Simulation summary

HSE06-D3(BJ)//r²SCAN+rVV10 predicts that the etch step (*Si)2(*SiCl)GeCl + HCl(g) → (*Si)(*SiCl)GeCl2 + *SiH (HCl breaking the Ge-Si back bond; Ge in place of the reacting Si atom) on Si(100)-(2×1), with one Cl on each dimer atom (1.18 nm² cell) (remark: not checked against measurements) has an adsorption energy before reaction (negative if bound) of -0.18 eV and a reaction energy (from the separated reactants to the product) of 0.51 eV.
r²SCAN+rVV10 predicts that the reaction H2O(g) → OH* + H* (dissociative adsorption) at the two atoms of one dimer (bare Ge and bare Ge) on 2×1-reconstructed clean Si(001) (2.36 nm² cell) (remark: not checked against measurements; the adsorbed state is at another site) has an adsorption energy before reaction (negative if bound) of -0.92 eV.
HSE06-D3(BJ)//r²SCAN+rVV10 predicts that the reaction O-WCl4* + AlHMe2 → O-WHCl3* + AlMe2Cl (ligand swap with a co-reactant; following O-H* + WCl5 → O-WCl4* + HCl; the grafted W is bonded to one O and one OH of the surface) on silanol-terminated SiO2(101) in the α-cristobalite structure, α_OH = 4.9 OH/nm² (single silanols only) (1.63 nm² cell) (remark: not checked against measurements) has an adsorption energy before reaction (negative if bound) of -1.79 eV, a reaction energy (from the separated reactants to the separated products) of -0.85 eV, a reaction energy (from the separated reactants to the separated products, at the best site found) of -0.76 eV, a reaction energy (from the separated reactants to the adsorbed products, before desorption) of -2.00 eV and a desorption energy of the gaseous product of 1.15 eV.
rev-vdW-DF2//r²SCAN+rVV10 predicts that the reaction Ge2H6(g) → GeH3* + GeH3* (dissociative adsorption) at the two atoms of one dimer (bare Si and bare Si) on Si(001)-(2×1) with spectator H adatoms and a single As atom in the closest equivalent top-layer site without a direct bond to the reaction site (no H on As, 2.36 nm² cell) (remark: not checked against measurements) has an adsorption energy before reaction (negative if bound) of -0.54 eV and a reaction energy (from the separated reactants to the product) of -2.49 eV.
ωB97M-V//r²SCAN+rVV10 with a CCSD(T) cluster correction gives the reaction CH3(g) + H* → CH4(g) (abstraction by a radical) at a surface Si atom on H-covered 4H-SiC(11-20) (1.07 nm² cell) (remark: not checked against measurements) an adsorption energy before reaction (negative if bound) of -0.16 eV, a reaction energy (from the separated reactants to the separated products) of -0.72 eV, a reaction energy (from the separated reactants to the adsorbed products, before desorption) of -0.89 eV and a desorption energy of the gaseous product of 0.17 eV.
RPBE//r²SCAN+rVV10 predicts that the reaction Ge2H6(g) + H* → GeH3* + GeH4(g) (exchange with a surface group; the molecule's Ge atom gives one of its own H atoms to the leaving group, and takes the surface's) at a surface Ge atom on hydrogen-terminated Ge(001)-2×1 surface (2.56 nm² cell) (remark: not checked against measurements) has an adsorption energy before reaction (negative if bound) of 0.38 eV, a reaction energy (from the separated reactants to the separated products) of -0.11 eV, a reaction energy (from the separated reactants to the adsorbed products, before desorption) of 0.08 eV and a desorption energy of the gaseous product of -0.19 eV.
ωB97M-V//r²SCAN+rVV10 gives the reaction H2(g) + Cl* → H* + HCl(g) (exchange with a surface group; the two bonds swap partners) at a surface Si atom on fully strained Si0.75Ge0.25(001)-(2×1) on the Si lattice, Cl-covered, in-plane strain −1.0% (2.36 nm² cell) (remark: not checked against measurements; one random arrangement of the alloy) an adsorption energy before reaction (negative if bound) of -0.04 eV, a reaction energy (from the separated reactants to the separated products) of 0.72 eV, a reaction energy (from the separated reactants to the adsorbed products, before desorption) of 0.55 eV and a desorption energy of the gaseous product of 0.17 eV.
r²SCAN+rVV10 predicts that the reaction O-Hf(NEtMe)3* + H2O → O-Hf(NEtMe)2(OH)* + HNEtMe (co-reactant's ligand exchange; following O-H* + Hf(NEtMe)4 → O-Hf(NEtMe)3* + HNEtMe; the grafted Hf is bonded to one O and two OH of the surface) on hydroxylated (0001) surface of α-Al2O3 with a bridging OH density of 15.3 nm⁻² (1.37 nm² cell) (remark: not checked against measurements) has an adsorption energy before reaction (negative if bound) of -0.66 eV, a reaction energy (from the separated reactants to the separated products) of -0.72 eV, a reaction energy (from the separated reactants to the separated products, at the best site found) of -0.81 eV, a reaction energy (from the separated reactants to the adsorbed products, before desorption) of -1.30 eV and a desorption energy of the gaseous product of 0.57 eV.
RPBE//r²SCAN+rVV10 predicts that the reaction N-H* + Si(nPr)Cl3 → N-Si(nPr)Cl2* + HCl (first ligand exchange) on β-Si3N4(0001) with 6.0 surface NH2 and 6.0 surface NH species per square nanometre (1.50 nm² cell) (remark: not checked against measurements) has an adsorption energy before reaction (negative if bound) of 0.25 eV and a reaction energy (from the separated reactants to the separated products, at the best site found) of 0.72 eV.
rev-vdW-DF2//r²SCAN+rVV10 gives the reaction O-Hf(NMe2)3* + H2O → O-Hf(NMe2)2(OH)* + HNMe2 (co-reactant's ligand exchange; following O-H* + Hf(NMe2)4 → O-Hf(NMe2)3* + HNMe2; the grafted Hf is bonded to two O of the surface) on hydroxylated monoclinic HfO2(-111), with 2.3 terminal OH and 2.3 bridging OH per nm² (1.31 nm² cell) (remark: not checked against measurements) an adsorption energy before reaction (negative if bound) of -1.18 eV, a reaction energy (from the separated reactants to the separated products) of -0.67 eV, a reaction energy (from the separated reactants to the adsorbed products, before desorption) of -0.87 eV and a desorption energy of the gaseous product of 0.20 eV.